At the HSE06 level, AlCsAsH (P3m1, no. 156) (remark: doubtful) shows a hole effective mass (harmonic mean over directions) of 0.449 m_e.